First-principles data

r²SCAN ΔSCF on r²SCAN+rVV10 geometries predicts that a surface Hf atom (bonded to 6 O, and to O of the adsorbate; 1.6 Å below the adsorbate-free surface's top heavy atom) beside reacted W(CO)6 (turned into C6H2NO6W (with NH2 from the slab, on Hf)) on amino-functionalized (001) facet of monoclinic-phase HfO₂, carrying 3.8 NH₂ bridges and 3.8 OH bridges per nm² (adsorbed at a surface density of 0.95 × 10¹⁴ per cm²) (remark: its lab check passed, but had no case like this; the surface is metastable, as it has a lower form; other products may be lower; less sure for a transition metal in a compound) has an EB(Hf 4f7/2) − EB(substrate Hf 4f7/2) of 0.03 eV, an initial-state Hf 4f7/2 chemical shift referenced to the substrate signal of -0.03 eV and a screening component of the substrate-referenced hafnium 4f7/2 binding-energy shift of 0.06 eV. HSE06 on r²SCAN geometries gives CdTe (F-43m) with Sb on 6.25% of the Te sites (9.0×10²⁰ cm⁻³) (periodic array of neutral dopants, at the undoped r2SCAN+rVV10 lattice, no spin-orbit coupling) (remark: not checked against measurements; the mass is rough, as the band is strongly mixed) a ratio of doped to pristine band group velocity at the Fermi level, with supercell folding corrected for of 1.04. r2SCAN meta-GGA gives Zn at the Σ9 (114)[1-10] symmetric tilt grain boundary in fcc Ir (one solute atom per 1.25 nm²) (remark: not checked against measurements; the parted cell's thin grains changed as it relaxed) a surface binding energy of the solute relative to a substitutional site in bulk Ir, negative for binding, for the site inherited from the cleaved boundary of -1.06 eV. r²SCAN+rVV10//rev-vdW-DF2 gives Al(CH₃)₂Cl adsorbed on the CH₂CHCH₂-precovered (3.3 nm⁻²), Al/Co-terminated CoAl(110) surface (slab area 0.91 × 10⁻¹⁴ cm² per cell) (remark: the same calculation in rev-vdW-DF2 missed its lab check on clean surfaces; the slab's lower magnetic state isn't used) a surface binding energy of the adsorbate, Eb (negative if bound) of -1.83 eV. HSE06 ΔSCF on r²SCAN geometries gives a Zn atom (neighbours O at 1.94, 1.97 and 2.05 Å; H at 1.62 Å; nearest metal Ga at 3.10 Å; 1.62 Å from the defect) at an O vacancy with one H 3.6 Å away (charge -1; as H on metal; the missing O was bonded to 4 Zn; the metals nearest to the vacant site are Zn at 1.6 Å, In at 1.6 Å, Zn at 1.9 Å, Zn at 3.3 Å and Zn at 3.5 Å) in amorphous In-Ga-Zn oxide (In:Ga:Zn = 1:3:6) (remark: not checked against measurements; a learned potential made the glass; metals trap two of the electrons, and in HSE06 such forms are almost never as stable as charge +1; without the cell's charged background, about 0.2 eV higher per unit of positive charge) a Zn 2p core-level binding energy shift relative to the Zn average in the defect-free film of -0.17 eV. HISS gives interstitial O near the interface of SiO₂ on the polar faces of Al₀.₂₅Ga₀.₇₅N (0.5 Å into the amorphous SiO2 from interface 2, the N face, (000-1), of Al0.25Ga0.75N against SiO2, bonded to 1 Ga + 1 Si at charge +2, bonded to 1 Ga + 1 Si at charge -2) (remark: one site in one model; a metastable level in HSE06; includes a wider rearrangement of the stack; an unsure charge correction; its depth differs with its charge; the same calculation in HSE06 missed its lab check) an energy of the -1/-2 transition level relative to the valence-band edge of Al₀.₂₅Ga₀.₇₅N of 1.43 eV. HSE06 hybrid DFT predicts that H in an interstitial position next to a N atom occupying an O lattice site in monoclinic Ga₂O₃ (3-coordinate O site, mean O–Ga bond length 1.91 Å, spin-only moments 1 μB (charge +3) and 0 μB (charge +2), charge +2 in a higher-lying local minimum) (remark: the pair isn't bound at some charges; such barriers missed their lab check, and real ones can be far lower) has a classical barrier to electron trapping by the defect in charge state +3, from configuration-coordinate curves of 0.16 eV and an Eb (Marcus), electron capture, q = +3 of 0.07 eV. r²SCAN + harmonic transition-state theory predicts that an N vacancy near the interface of SiO2 on the polar faces of GaN (3.9 Å into the GaN from interface 1, the Ga face, (0001), of GaN against SiO2, total charge +1, reaction: the N vacancy + H2 → 2 H on its cations) (remark: one path at one site in one model; the H2 is bound to the site; the products have a lower arrangement; only H's modes are counted; no tunnelling; not checked against measurements) has a reverse-rate isotope ratio, H over D, at T = 125 °C of 1.2 and a reverse-rate isotope ratio, H over D, at T = 400 °C of 1.3. RPBE//rev-vdW-DF2 gives adsorbed cyclo[C(CH)CCHCHCH] on Si-terminated ZrSi₂(021) (lattice setting c < a < b) (remark: the same calculation in rev-vdW-DF2 missed its lab check) an E_f (vs. CH₄(g), H₂(g)) of 7.70 eV. HSE06 hybrid DFT gives O interstitial in 2:1:2 (In:Ga:Zn) amorphous In-Ga-Zn oxide (site whose relaxed q = 0 state is a peroxy group, bonds in Å: first O to Ga 1.88 and In 2.24, second O to In 2.19 and 2.24) (remark: a learned potential made the glass; not checked against measurements, and a related check on crystals missed; a single hole may be bound too weakly; one site in one model; includes a lasting rearrangement of the glass; a lower form of another sort isn't counted) a correlation energy U including structural relaxation of -0.99 eV. rev-vdW-DF2 with spin-orbit coupling predicts that a bilayer of GaSe-type Ga2SeTe (Te-Ga-Ga-Se from the bottom) on SnSe2 in AbC BccB stacking (sites lettered from the bottom, anions in capitals, strained to a common lattice) (remark: not checked against measurements; rough, as the gap is nearly or fully closed) has a vacuum-aligned VBM at Γ (upper-side vacuum) of -5.135 eV, a layer 1 contribution to the VBM (layers counted from the bottom) of 1 %, a layer 2 contribution to the VBM (layers counted from the bottom) of 99 %, a M-point conduction-band minimum (CBM) measured from the upper-surface vacuum level of -5.443 eV, a contribution of layer 1 from the bottom to the conduction band minimum of 94 % and a contribution of layer 2 from the bottom to the conduction band minimum of 6 %. rev-vdW-DF2 with HSE06 band edges gives a Bi atom occupying a Zn lattice site in MgZnO₂ (space group #26) (ordered compound, μi set to the pure elements) (remark: not checked against measurements) a defect formation energy E^f for a mid-gap Fermi level of 1.60 eV and a q minimizing the formation energy E_f(q) at EF = Eg/2 above the VBM of 1 e. DFT (PBEsol) gives the band of the bend of SiH bonded to four Si (mixed with the bend of GeH bonded to three Si; 2 modes per cell) at the reacting site before the step H* + H* → H2(g) (at an adatom and the nearest rest atom (Si-H and Ge-H)) on otherwise clean Si(111)-2×2 with adatoms (1.5 nm² cell) (remark: not checked against measurements; rough, from few k-points) an IIR per cell (in-plane, x + y) of 400 km/mol. r²SCAN with semicore states gives an O atom (bonded to 3 In and 1 Zn at 2.14 to 2.30 Å) in amorphous In-Zn oxide (In:Zn = 2:1) (defect-free, quenched sample 3) (remark: such values missed their lab check; a learned potential made the glass) a ¹⁷O QCC (C_Q) of 3.91 MHz. r²SCAN with a full core hole predicts that an O atom (neighbours Ga at 1.84 Å (which has 4 O), Ga at 1.88 Å (4 O), In at 2.09 Å (6 O)) in non-crystalline InGaZnO₄ formed by cooling at 3 kelvin per picosecond (pristine structure from quench run 7, 1 eV line broadening, absolute energy scale set by the measured peak of ZnO) (remark: such values missed their lab check; a learned potential made the glass) has an O K-edge XANES onset energy at σ = 0.25 Mb of 532.76 eV, a centre of gravity of the oxygen K-edge X-ray absorption spectrum over 528–548 eV of 538.78 eV, an energy of the 1st of 3 peaks in the oxygen K-edge X-ray absorption spectrum of 534.4 eV, an energy position of oxygen K-edge XANES peak 2 of 3 of 539.3 eV and an O K-edge photoabsorption peak location (no. 3 of 3) of 547.2 eV. PW6B95-D3(BJ)//ωB97X-D3(BJ) gives WOCl₃I + HI → WOCl₂I₂ + HCl (gas-phase protonolysis) (remark: the same calculation in ωB97M-V missed its lab check on activation energies) a Δ‡H at 298 K (singlet PES, referenced to separated reactants) of 41.0 kJ mol⁻¹.